Computed values

substitutional Zr at the Al site of the Σ5 (210)[001] symmetric tilt grain boundary in CsCl-type NiAl, area per solute atom of 0.73 nm² / RPBE (remark: not checked against measurements) / E_seg at the most stable segregation site, relative to a substitutional site in bulk NiAl (negative if bound) -1.25 eV